We ran PET-OMat-S (machine-learned potential) on ScAuZn in Cmcm (remark: without LO-TO splitting) and found that its highest optical phonon frequency at Γ is 204 cm⁻¹.